Relaxed structures from a DFT study of an O vacancy near the interface of amorphous Al2O3 on monolayer WSe2

They can include metastable forms and reference structures, such as a clean host or a free molecule. Learned potentials proposed many of the starting structures, and made any amorphous part.

A reaction's end (Al64H9O99Se32W16, charge +1), relaxed in r2SCAN+rVV10:
220
Lattice="13.1978 0 0 0 11.4296 0 0 0 19.3007" pbc="T T T"
Se 5.622 9.497 1.54
Se 0.691 0.912 1.624
Se 3.967 0.925 1.569
Se 7.285 0.932 1.57
Se 10.587 0.934 1.616
Se 2.315 3.775 1.585
Se 5.627 3.771 1.575
Se 8.926 3.791 1.611
Se 0.663 6.637 1.596
Se 3.971 6.615 1.55
Se 7.286 6.624 1.56
Se 10.579 6.659 1.621
Se 2.316 9.495 1.566
Se 8.937 9.504 1.562
Se 12.227 9.513 1.589
Se 12.212 3.816 1.657
W 3.972 2.827 3.246
W 2.332 5.681 3.244
W 5.625 5.685 3.23
W 0.676 8.545 3.248
W 3.978 8.525 3.206
W 7.27 8.542 3.209
W 5.624 11.401 3.222
W 8.919 11.399 3.247
W 0.687 2.833 3.281
W 7.275 2.827 3.254
W 10.564 2.836 3.289
W 8.921 5.694 3.264
W 12.223 5.709 3.293
W 10.578 8.562 3.257
W 2.343 11.391 3.255
W 12.234 11.4 3.279
Se 0.701 0.921 4.925
Se 3.992 0.921 4.912
Se 7.261 0.914 4.91
Se 10.559 0.915 4.936
Se 2.341 3.788 4.933
Se 5.623 3.784 4.908
Se 8.904 3.788 4.941
Se 0.693 6.641 4.924
Se 3.983 6.636 4.895
Se 7.258 6.657 4.899
Se 10.562 6.667 4.939
Se 2.355 9.466 4.894
Se 5.61 9.488 4.868
Se 8.899 9.485 4.881
Se 12.232 9.496 4.931
Se 12.228 3.789 4.955
H 1.592 8.052 7.128
H 1.665 11.246 7.147
H 9.586 6.178 7.409
H 7.603 8.297 7.543
O 7.221 9.187 7.592
O 12.322 0.629 7.707
O 9.794 10.258 7.743
O 1.434 10.604 7.831
H 4.631 4.843 7.929
Al 10.591 0.432 8.029
O 1.41 2.326 8.001
O 9.531 5.387 7.953
O 1.481 7.702 8.023
O 4.403 7.689 8.094
O 8.958 1.052 8.2
O 7.014 6.166 8.161
Al 8.086 10.726 8.338
O 11.633 3.223 8.382
O 7.015 3.352 8.444
O 12.18 5.994 8.383
O 12.202 8.971 8.363
Al 5.571 9.405 8.415
O 6.375 11.216 8.437
O 4.292 2.063 8.465
Al 12.97 2.184 8.485
Al 5.263 3.553 8.65
O 4.08 10.386 8.574
Al 12.992 10.603 8.623
Al 12.998 7.418 8.697
Al 11.01 4.776 8.847
Al 7.996 4.919 8.821
Al 5.662 6.784 8.933
Al 2.94 7.349 9.024
Al 10.619 9.422 9.048
Al 4.895 0.484 9.058
Al 2.607 2.148 9.183
Al 8.278 2.323 9.158
Al 2.432 10.311 9.352
O 9.312 3.667 9.575
O 2.455 5.806 9.745
O 11.36 11.017 9.66
O 6.113 8.373 9.792
O 9.825 8.166 9.882
O 2.744 0.535 10.03
O 0.739 10.103 10.067
O 8.451 10.408 10.085
O 13.14 1.69 10.249
O 2.934 8.706 10.223
O 4.969 3.835 10.384
O 0.208 7.389 10.47
O 7.764 1.57 10.629
O 2.397 3.181 10.631
O 7.624 5.034 10.649
O 10.665 5.496 10.643
O 5.066 6.256 10.553
O 5.099 0.748 10.792
Al 1.036 5.863 10.923
Al 3.432 4.735 10.977
Al 11.964 0.658 11.149
Al 8.55 8.903 11.103
O 0.02 4.419 11.243
Al 9.253 4.447 11.25
Al 10.705 7.228 11.286
Al 5.749 7.767 11.44
Al 0.031 9.142 11.39
Al 8.665 0.157 11.463
Al 6.03 4.842 11.475
Al 0.822 2.737 11.569
Al 3.476 0.672 11.703
O 10.27 0.916 11.661
Al 6.344 1.572 11.684
O 11.515 8.79 11.729
O 9.072 7.401 11.963
Al 3.041 8.8 11.975
O 6.93 8.932 12.061
O 10.455 3.47 12.152
Al 11.729 4.717 12.192
O 2.266 5.719 12.183
O 12.629 10.778 12.282
O 3.639 10.425 12.439
O 6.541 3.22 12.5
O 9.158 10.029 12.455
O 1.824 0.93 12.604
O 6.414 6.365 12.635
O 4.373 7.851 12.612
O 1.365 8.76 12.574
O 7.187 0.315 12.672
O 12.548 1.817 12.669
O 11.643 6.449 12.69
O 4.463 4.711 12.792
O 4.214 1.868 12.877
O 1.712 3.366 13.146
O 8.704 5.07 13.087
Al 10.884 9.957 13.086
Al 10.608 1.934 13.205
Al 8.082 6.722 13.159
Al 0.277 0.459 13.522
Al 7.36 9.639 13.63
O 8.736 2.213 13.688
Al 5.162 3.16 13.818
Al 7.875 3.726 13.79
O 12.195 4.263 13.849
Al 2.649 4.923 13.772
Al 4.991 6.549 13.758
Al 2.663 1.908 13.954
O 10.817 0.049 14.063
Al 3.948 10.404 14.183
Al 7.683 0.955 14.304
Al 11.788 7.06 14.319
Al 1.194 8.947 14.317
Al 0.429 3.516 14.446
O 7.894 8.001 14.359
O 10.964 8.68 14.42
O 6.469 4.298 14.742
O 3.573 6.137 14.73
O 5.575 9.968 14.662
O 0.486 10.512 14.739
O 7.991 10.749 14.836
O 3.31 0.459 14.941
O 0.917 1.825 14.923
O 6.183 1.776 14.876
O 3.627 3.294 14.892
O 2.89 9.104 14.873
O 10.963 2.306 14.985
O 1.371 4.919 15.044
O 0.212 7.623 14.959
Al 11.176 4.055 15.337
O 5.796 6.993 15.416
O 11.082 5.94 15.503
Al 10.644 0.638 15.731
O 9.379 4.172 15.889
Al 7.549 7.633 16.09
O 8.833 1.2 16.194
Al 10.545 8.959 16.168
O 12.777 3.601 16.261
Al 4.361 6.418 16.285
Al 5.743 10.123 16.446
Al 6.587 4.684 16.467
O 12.239 0.513 16.556
O 9.394 7.707 16.57
O 9.93 10.511 16.637
Al 0.181 10.557 16.574
Al 8.216 10.844 16.588
Al 3.193 0.501 16.712
Al 6.064 1.745 16.652
Al 0.283 1.842 16.716
Al 3.606 3.484 16.688
Al 0.863 4.81 16.732
Al 9.621 5.919 16.671
Al 3.011 8.951 16.695
O 7.73 5.96 16.799
Al 0.174 7.793 16.795
Al 8.913 2.796 16.923
O 4.826 4.795 16.932
O 12.142 9.062 16.911
O 7.16 9.192 16.867
O 1.329 9.158 17.027
O 4.055 10.367 17.023
O 6.582 0.14 17.084
O 1.492 0.476 17.142
O 4.321 1.881 17.115
O 7.117 3.103 17.178
O 2.001 3.582 17.314
O 3.678 7.543 17.329
O 0.372 6.259 17.496
O 10.161 2.721 18.139
O 10.387 5.36 18.153
H 11.736 2.271 18.342
O 12.741 2.147 18.422
H 10.344 3.671 18.363
H 11.241 5.754 18.359
H 13.061 2.873 18.978

A reaction's end (Al64H9O99Se32W16, charge +1), relaxed in r2SCAN+rVV10:
220
Lattice="13.1978 0 0 0 11.4296 0 0 0 19.3007" pbc="T T T"
Se 4.208 6.602 1.537
Se 2.542 9.492 1.538
Se 5.859 9.488 1.524
Se 0.909 0.911 1.602
Se 4.199 0.919 1.556
Se 7.515 0.92 1.562
Se 10.802 0.921 1.605
Se 2.546 3.758 1.567
Se 5.857 3.756 1.56
Se 9.147 3.783 1.612
Se 0.89 6.628 1.583
Se 7.523 6.612 1.552
Se 10.808 6.644 1.614
Se 9.164 9.488 1.56
Se 12.446 9.504 1.578
Se 12.44 3.812 1.651
W 4.203 2.821 3.236
W 7.497 2.814 3.247
W 2.559 5.66 3.221
W 5.868 5.662 3.218
W 0.908 8.547 3.228
W 4.206 8.53 3.18
W 7.498 8.527 3.205
W 2.566 11.386 3.231
W 5.853 11.388 3.209
W 9.145 11.384 3.242
W 0.917 2.823 3.268
W 10.789 2.824 3.276
W 9.151 5.683 3.263
W 12.447 5.7 3.287
W 10.804 8.547 3.254
W 12.456 11.395 3.265
Se 4.215 6.625 4.842
Se 0.925 0.911 4.915
Se 4.215 0.908 4.895
Se 7.485 0.898 4.903
Se 10.782 0.91 4.923
Se 2.569 3.774 4.924
Se 5.848 3.772 4.909
Se 9.132 3.769 4.933
Se 12.455 3.774 4.945
Se 0.932 6.641 4.891
Se 7.487 6.641 4.899
Se 10.791 6.653 4.941
Se 2.584 9.468 4.872
Se 5.836 9.477 4.857
Se 9.124 9.471 4.887
Se 12.461 9.49 4.919
H 1.668 10.906 7.011
H 3.863 6.792 7.129
H 1.26 7.377 7.052
H 9.572 6.041 7.394
O 12.418 0.549 7.709
O 7.292 9.279 7.748
O 9.847 10.477 7.737
H 7.578 8.344 7.832
O 1.427 10.416 7.805
O 9.428 5.255 7.93
O 1.347 2.507 8.034
O 3.979 7.286 7.966
O 1.178 7.484 8.016
Al 10.663 0.741 8.12
O 8.931 1.184 8.213
O 7.061 6.471 8.327
Al 8.159 10.899 8.32
O 4.241 2.184 8.432
O 11.363 2.804 8.391
O 12.075 8.896 8.423
Al 12.968 2.102 8.519
O 6.972 3.473 8.465
O 12.033 5.726 8.451
O 6.405 11.378 8.486
Al 5.17 3.786 8.622
Al 5.733 9.655 8.577
O 4.119 10.428 8.562
Al 12.963 10.494 8.592
Al 12.723 7.249 8.745
Al 10.815 4.518 8.9
Al 7.88 5.045 8.868
Al 5.421 6.509 8.859
Al 4.834 0.614 9.014
Al 2.587 7.249 9.084
Al 10.526 9.544 9.059
Al 2.575 2.245 9.177
Al 8.184 2.41 9.173
Al 2.428 10.312 9.315
O 9.287 3.666 9.679
O 5.653 8.312 9.675
O 11.357 11.075 9.694
O 2.275 5.714 9.821
O 9.8 8.206 9.872
O 2.683 0.568 9.951
O 0.707 10.091 10.062
O 8.476 10.445 10.064
O 2.822 8.659 10.152
O 13.109 1.703 10.289
O 4.917 3.766 10.446
O 0.052 7.315 10.488
O 7.689 1.602 10.619
O 4.908 6.185 10.614
O 2.363 3.161 10.697
O 7.56 5.049 10.701
O 10.583 5.462 10.721
O 5.011 0.765 10.76
Al 3.4 4.75 11.008
Al 0.916 5.81 11.026
Al 8.557 8.912 11.087
Al 11.915 0.668 11.172
O 13.13 4.356 11.302
Al 10.676 7.213 11.3
Al 8.59 0.205 11.442
Al 9.152 4.451 11.357
Al 5.631 7.732 11.365
Al 13.145 9.162 11.382
Al 5.974 4.779 11.54
Al 6.232 1.648 11.632
Al 0.797 2.7 11.616
Al 3.392 0.715 11.658
O 10.204 0.917 11.684
O 11.439 8.801 11.754
Al 2.952 8.796 11.923
O 6.879 8.908 11.913
O 9.047 7.418 11.968
Al 11.645 4.692 12.236
O 2.188 5.725 12.247
O 10.353 3.463 12.264
O 12.575 10.777 12.294
O 3.512 10.44 12.38
O 6.45 3.205 12.509
O 1.283 8.733 12.549
O 9.058 10.046 12.474
O 7.069 0.312 12.599
O 1.736 0.976 12.577
O 6.331 6.381 12.626
O 4.294 7.883 12.588
O 12.463 1.803 12.705
O 11.624 6.439 12.708
O 4.146 1.862 12.881
O 4.403 4.731 12.868
Al 7.989 6.761 13.12
Al 10.811 9.958 13.1
O 1.663 3.372 13.19
O 8.652 5.127 13.156
Al 10.535 1.892 13.251
Al 0.213 0.459 13.539
Al 7.321 9.684 13.523
Al 4.899 6.565 13.733
O 8.65 2.199 13.763
Al 5.16 3.162 13.835
Al 2.609 4.918 13.815
Al 2.627 1.919 13.95
O 12.153 4.26 13.893
O 10.745 0.044 14.084
Al 3.849 10.408 14.129
Al 7.491 0.977 14.204
Al 8.112 3.829 14.174
Al 11.72 7.037 14.334
O 7.792 8.057 14.303
Al 1.117 8.921 14.297
O 10.902 8.661 14.416
Al 0.392 3.516 14.48
O 5.48 9.992 14.599
O 3.492 6.18 14.745
O 0.414 10.49 14.737
O 6.479 4.267 14.802
O 7.877 10.813 14.797
O 3.216 0.451 14.922
O 0.838 1.812 14.939
O 6.059 1.764 14.903
O 3.582 3.297 14.915
O 2.808 9.105 14.853
O 10.894 2.293 15.032
O 0.142 7.601 14.973
O 1.329 4.907 15.101
Al 11.142 4.027 15.362
O 5.729 6.998 15.402
O 10.966 5.896 15.501
Al 10.553 0.616 15.766
O 9.193 4.112 15.771
Al 7.443 7.654 16.032
Al 10.477 8.946 16.15
O 8.816 1.174 16.341
O 12.72 3.587 16.304
Al 4.297 6.433 16.284
Al 5.665 10.142 16.38
Al 6.502 4.682 16.512
O 9.294 7.718 16.512
O 12.157 0.476 16.571
Al 9.51 5.96 16.642
Al 0.111 10.53 16.571
O 9.839 10.473 16.602
Al 8.133 10.86 16.555
Al 3.116 0.496 16.694
Al 5.977 1.74 16.675
Al 0.193 1.801 16.717
Al 3.537 3.489 16.706
Al 2.942 8.953 16.674
Al 0.805 4.8 16.781
O 7.653 5.97 16.79
Al 0.108 7.78 16.807
O 7.073 9.205 16.817
O 12.066 9.038 16.913
Al 8.829 2.777 16.98
O 4.753 4.81 16.952
O 1.261 9.141 17.035
O 3.985 10.368 16.994
O 6.497 0.137 17.077
O 1.418 0.455 17.139
O 4.234 1.876 17.132
O 7.039 3.095 17.229
O 3.61 7.553 17.331
O 1.957 3.609 17.381
O 0.247 6.243 17.518
O 10.149 2.829 18.104
O 10.28 5.407 18.116
H 11.177 5.745 18.238
H 10.303 3.784 18.331
O 12.69 2.102 18.439
H 11.698 2.295 18.357
H 13.057 2.816 18.983

A reaction's end (Al64H9O99Se32W16, charge +1), relaxed in r2SCAN+rVV10:
220
Lattice="13.1978 0 0 0 11.4296 0 0 0 19.3007" pbc="T T T"
Se 5.642 9.369 1.55
Se 0.696 0.789 1.617
Se 3.987 0.797 1.573
Se 7.302 0.805 1.585
Se 10.595 0.811 1.622
Se 2.33 3.645 1.584
Se 5.645 3.642 1.583
Se 8.937 3.664 1.626
Se 0.672 6.507 1.594
Se 3.989 6.486 1.551
Se 7.303 6.496 1.572
Se 10.589 6.532 1.634
Se 2.328 9.365 1.566
Se 8.95 9.375 1.58
Se 12.233 9.382 1.598
Se 12.218 3.692 1.666
W 3.988 2.7 3.25
W 2.344 5.553 3.24
W 5.64 5.554 3.238
W 0.688 8.413 3.249
W 3.992 8.395 3.207
W 7.284 8.41 3.224
W 2.354 11.267 3.248
W 5.64 11.272 3.233
W 0.7 2.707 3.279
W 7.288 2.701 3.27
W 10.576 2.711 3.299
W 8.934 5.567 3.28
W 12.236 5.582 3.3
W 10.588 8.433 3.274
W 8.934 11.27 3.263
W 12.247 11.275 3.281
Se 0.718 0.797 4.923
Se 4.002 0.793 4.915
Se 7.276 0.786 4.923
Se 10.579 0.791 4.943
Se 2.354 3.662 4.931
Se 5.63 3.658 4.922
Se 0.709 6.508 4.924
Se 3.993 6.505 4.893
Se 7.269 6.523 4.916
Se 2.367 9.342 4.887
Se 5.62 9.354 4.876
Se 8.908 9.355 4.907
Se 12.249 9.37 4.937
Se 8.919 3.661 4.958
Se 12.244 3.662 4.961
Se 10.579 6.537 4.951
H 1.365 8.316 7.126
H 1.706 11.11 7.055
H 9.56 6.295 7.455
O 12.409 0.647 7.717
H 7.462 8.622 7.733
O 6.984 9.471 7.796
O 9.746 10.338 7.765
O 1.491 10.557 7.818
O 9.479 5.474 7.946
O 1.318 7.738 7.902
Al 10.666 0.489 8.033
O 4.258 7.568 8.04
O 1.408 2.54 8.052
O 9.128 1.197 8.223
O 6.955 6.31 8.228
O 6.699 0.627 8.375
O 4.287 2.12 8.439
O 11.606 3.218 8.396
O 6.987 3.503 8.355
O 12.111 5.973 8.435
O 12.15 9.001 8.387
Al 8.07 10.965 8.361
Al 12.981 2.236 8.512
Al 5.336 9.022 8.468
O 4.267 10.431 8.594
Al 13.014 10.61 8.636
Al 5.235 3.657 8.697
Al 12.889 7.422 8.711
Al 10.898 4.744 8.85
Al 7.941 5.017 8.822
H 2.01 5.141 8.791
Al 5.366 6.304 8.866
Al 2.75 7.432 8.897
Al 5.087 0.588 8.958
Al 8.123 2.338 9.04
Al 10.565 9.49 9.063
Al 2.646 2.182 9.156
Al 2.492 10.383 9.339
O 9.241 3.719 9.522
O 2.143 5.814 9.484
O 11.377 11.058 9.657
O 5.876 8.115 9.826
O 9.76 8.222 9.881
O 2.691 0.579 10.007
O 2.915 8.704 10.145
O 0.774 10.113 10.054
O 8.376 10.498 10.101
O 13.156 1.709 10.257
O 0.208 7.409 10.464
O 2.471 3.218 10.62
O 5.253 3.481 10.584
O 5.09 0.713 10.719
O 7.762 1.78 10.661
O 7.612 5.107 10.714
O 10.618 5.485 10.671
O 4.902 5.99 10.702
Al 0.961 5.855 10.978
Al 3.622 4.56 11.147
Al 8.507 8.952 11.1
Al 11.941 0.699 11.152
Al 9.206 4.391 11.23
O 0.011 4.393 11.256
Al 10.664 7.24 11.281
Al 8.557 0.299 11.432
Al 0.006 9.183 11.375
Al 6.187 1.839 11.533
Al 5.71 7.633 11.456
Al 0.86 2.707 11.589
Al 6.105 4.764 11.628
Al 3.509 0.683 11.651
O 10.237 0.899 11.681
O 11.476 8.828 11.687
Al 3.02 8.823 11.92
O 2.35 5.727 12.05
O 9.066 7.456 11.994
O 6.892 8.879 12.03
O 10.409 3.455 12.181
Al 11.69 4.704 12.177
O 12.632 10.797 12.259
O 3.583 10.443 12.399
O 7.063 0.418 12.55
O 1.355 8.757 12.539
O 9.064 10.067 12.493
O 1.821 1.005 12.557
O 11.689 6.464 12.64
O 4.354 7.92 12.617
O 12.531 1.825 12.661
O 6.629 3.276 12.675
O 4.386 4.485 12.813
O 6.344 6.365 12.761
O 4.27 1.828 12.867
O 1.756 3.41 13.132
Al 10.838 9.991 13.062
Al 10.574 1.903 13.238
O 8.717 5.114 13.161
Al 8.074 6.742 13.168
Al 0.277 0.488 13.502
Al 7.422 9.667 13.571
Al 2.754 4.949 13.73
O 8.729 2.188 13.805
O 12.224 4.281 13.826
Al 2.699 1.924 13.94
Al 5.205 3.154 13.904
Al 5.075 6.939 13.946
Al 7.999 3.784 14.014
O 10.828 0.066 14.064
Al 7.5 0.994 14.142
Al 3.941 10.417 14.14
Al 11.795 7.062 14.277
Al 1.194 8.963 14.286
Al 0.482 3.576 14.431
O 7.839 8.025 14.368
O 10.962 8.677 14.365
O 5.561 9.959 14.62
O 3.714 6.14 14.702
O 0.504 10.536 14.707
O 2.898 9.092 14.838
O 7.921 10.867 14.8
O 3.308 0.455 14.923
O 6.131 1.802 14.938
O 0.93 1.859 14.892
O 3.645 3.254 14.944
O 6.499 4.327 14.869
O 0.213 7.638 14.929
O 10.983 2.318 14.998
O 1.452 4.98 15.015
Al 11.202 4.06 15.309
O 11.056 5.931 15.441
O 5.755 7.206 15.608
Al 10.64 0.644 15.749
O 9.32 4.157 15.836
Al 7.57 7.691 16.134
Al 10.562 8.952 16.112
O 12.826 3.645 16.221
O 8.952 1.197 16.418
Al 4.343 6.395 16.352
Al 5.774 10.146 16.4
O 12.249 0.527 16.547
O 9.405 7.714 16.523
O 9.929 10.481 16.54
Al 0.19 10.579 16.544
Al 6.615 4.676 16.58
Al 9.615 5.938 16.622
Al 8.236 10.916 16.562
Al 3.212 0.491 16.699
Al 6.075 1.764 16.714
Al 0.288 1.857 16.675
Al 3.621 3.476 16.726
Al 0.903 4.861 16.707
Al 3.006 8.94 16.668
O 7.731 5.996 16.831
Al 0.182 7.821 16.768
O 12.147 9.078 16.87
O 7.215 9.265 16.862
Al 8.964 2.816 17.007
O 4.843 4.796 16.996
O 1.329 9.192 16.992
O 4.074 10.339 16.993
O 6.58 0.159 17.086
O 1.508 0.499 17.11
O 4.322 1.871 17.163
O 7.152 3.099 17.272
O 2.029 3.662 17.339
O 3.482 7.46 17.322
O 0.317 6.28 17.463
O 10.439 5.448 18.092
O 10.271 2.875 18.158
H 11.33 5.806 18.195
H 11.803 2.386 18.343
O 12.805 2.191 18.39
H 10.435 3.837 18.35
H 0.005 2.883 18.937

A reaction's end (Al64H9O99Se32W16, charge +1), relaxed in r2SCAN+rVV10:
220
Lattice="13.1978 0 0 0 11.4296 0 0 0 19.3007" pbc="T T T"
Se 0.643 0.805 1.624
Se 3.934 0.815 1.579
Se 7.25 0.825 1.594
Se 10.542 0.828 1.633
Se 2.275 3.663 1.589
Se 5.592 3.66 1.59
Se 8.882 3.684 1.638
Se 0.616 6.525 1.597
Se 3.935 6.504 1.555
Se 7.249 6.514 1.579
Se 10.531 6.553 1.642
Se 2.274 9.383 1.571
Se 5.587 9.388 1.555
Se 8.896 9.396 1.588
Se 12.178 9.4 1.602
Se 12.163 3.707 1.669
W 2.288 5.572 3.243
W 5.585 5.573 3.244
W 3.938 8.413 3.212
W 7.229 8.429 3.229
W 5.586 11.29 3.24
W 0.645 2.724 3.284
W 3.933 2.718 3.256
W 7.232 2.72 3.279
W 10.524 2.729 3.308
W 8.88 5.587 3.29
W 12.181 5.6 3.303
W 0.633 8.43 3.253
W 10.534 8.453 3.281
W 2.301 11.284 3.255
W 8.881 11.289 3.273
W 12.196 11.291 3.288
Se 0.667 0.815 4.928
Se 3.947 0.812 4.921
Se 7.221 0.804 4.931
Se 2.298 3.682 4.935
Se 5.573 3.678 4.928
Se 0.653 6.526 4.928
Se 3.936 6.523 4.898
Se 7.213 6.543 4.922
Se 2.311 9.358 4.891
Se 5.564 9.372 4.881
Se 8.853 9.372 4.912
Se 12.197 9.387 4.944
Se 10.531 0.806 4.952
Se 8.865 3.68 4.966
Se 12.192 3.682 4.966
Se 10.527 6.557 4.956
H 1.429 8.323 7.113
H 1.73 11.148 7.094
H 9.546 6.362 7.484
O 12.409 0.625 7.714
H 7.472 8.647 7.674
O 6.98 9.482 7.784
O 9.76 10.264 7.771
O 1.514 10.574 7.84
O 9.498 5.498 7.9
O 1.368 7.76 7.901
Al 10.67 0.418 7.993
O 1.432 2.473 8.044
O 4.288 7.554 8.061
O 9.131 1.127 8.158
O 6.968 6.252 8.224
O 6.936 3.465 8.295
O 12.144 6.016 8.345
O 6.743 0.66 8.419
O 4.293 2.094 8.448
O 11.685 3.261 8.352
O 12.179 8.998 8.394
Al 8.093 10.925 8.351
Al 12.997 2.21 8.499
Al 5.356 9.001 8.492
O 4.303 10.419 8.616
Al 5.204 3.651 8.688
Al 10.961 4.782 8.737
Al 7.962 4.937 8.734
Al 12.941 7.433 8.697
Al 13.033 10.605 8.651
H 2.087 5.114 8.788
Al 8.019 2.215 8.925
Al 5.391 6.289 8.88
Al 2.776 7.418 8.911
Al 5.104 0.578 8.979
Al 10.591 9.449 9.085
Al 2.655 2.151 9.171
O 9.234 3.61 9.305
Al 2.508 10.363 9.362
O 2.158 5.801 9.476
O 11.377 11.037 9.656
O 5.937 8.084 9.83
O 9.738 8.192 9.868
O 2.714 0.556 10.03
O 0.788 10.088 10.066
O 8.361 10.485 10.097
O 13.152 1.683 10.248
O 2.946 8.688 10.159
O 0.239 7.377 10.451
O 7.8 1.809 10.638
O 2.478 3.205 10.622
O 5.27 3.467 10.589
O 10.622 5.414 10.58
O 5.112 0.711 10.734
O 7.701 4.982 10.703
O 4.948 5.965 10.702
Al 9.277 4.177 10.976
Al 0.972 5.815 10.967
Al 8.483 8.935 11.102
Al 11.936 0.674 11.15
Al 3.645 4.535 11.171
O 13.196 4.369 11.259
Al 10.613 7.188 11.252
Al 8.561 0.286 11.422
Al 0.006 9.144 11.373
Al 6.22 1.85 11.518
Al 5.739 7.627 11.473
Al 0.854 2.683 11.588
Al 6.167 4.753 11.595
Al 3.526 0.661 11.672
O 10.232 0.892 11.677
O 11.469 8.779 11.652
Al 3.037 8.79 11.941
O 2.355 5.691 12.047
O 9.016 7.413 11.964
O 6.87 8.907 12.042
O 10.354 3.433 12.154
Al 11.655 4.673 12.166
O 12.612 10.761 12.256
O 3.606 10.414 12.407
O 7.079 0.448 12.533
O 1.361 8.733 12.537
O 9.067 10.05 12.478
O 1.814 0.971 12.559
O 12.521 1.8 12.648
O 11.626 6.423 12.616
O 4.362 7.854 12.62
O 6.636 3.283 12.675
O 6.399 6.334 12.733
O 4.395 4.499 12.845
O 4.25 1.832 12.873
Al 10.835 9.957 13.05
O 1.733 3.38 13.13
Al 8.113 6.737 13.238
Al 10.558 1.873 13.251
Al 0.264 0.459 13.502
O 8.777 5.193 13.515
Al 7.402 9.656 13.597
Al 2.725 4.915 13.748
O 8.719 2.196 13.84
O 12.177 4.243 13.815
Al 2.676 1.902 13.945
Al 5.187 3.136 13.918
Al 5.068 6.795 13.912
Al 7.949 3.782 13.986
O 10.82 0.039 14.055
Al 7.49 0.994 14.14
Al 3.943 10.398 14.154
Al 11.777 7.013 14.263
O 10.953 8.636 14.343
Al 1.19 8.936 14.285
Al 0.44 3.541 14.424
O 7.852 8.056 14.382
O 5.566 9.959 14.631
O 3.673 6.11 14.726
O 0.493 10.507 14.701
O 2.896 9.073 14.834
O 7.922 10.876 14.797
O 3.296 0.437 14.922
O 0.906 1.826 14.886
O 6.109 1.769 14.937
O 3.616 3.24 14.947
O 6.455 4.272 14.893
O 0.203 7.604 14.903
O 10.984 2.285 14.991
O 1.405 4.949 15.002
Al 11.175 4.035 15.332
O 11.095 5.913 15.481
O 5.777 7.123 15.554
Al 10.634 0.612 15.749
O 9.409 4.121 16.007
Al 7.574 7.653 16.134
Al 10.555 8.907 16.094
O 12.809 3.609 16.221
Al 4.358 6.378 16.352
Al 5.77 10.129 16.413
O 8.979 1.17 16.477
O 9.406 7.672 16.528
O 9.923 10.437 16.511
Al 0.18 10.544 16.539
O 12.238 0.492 16.553
Al 6.615 4.646 16.597
Al 8.237 10.895 16.563
Al 3.202 0.478 16.698
Al 6.072 1.742 16.716
Al 0.269 1.826 16.678
Al 3.614 3.461 16.732
Al 0.886 4.828 16.701
Al 9.636 5.895 16.666
Al 0.172 7.782 16.743
Al 3.009 8.924 16.664
O 7.729 5.963 16.852
O 12.141 9.043 16.852
O 7.205 9.233 16.859
O 4.837 4.776 17.012
O 1.324 9.153 16.971
O 4.066 10.331 16.989
O 6.583 0.138 17.093
O 1.496 0.471 17.107
Al 8.98 2.779 17.104
O 4.316 1.854 17.162
O 7.15 3.066 17.293
O 2.018 3.637 17.335
O 3.554 7.478 17.332
O 0.349 6.259 17.465
O 10.459 5.451 18.158
O 10.27 2.836 18.286
H 11.341 5.826 18.269
O 12.797 2.171 18.397
H 11.788 2.365 18.378
H 10.444 3.805 18.433
H 0.012 2.864 18.932
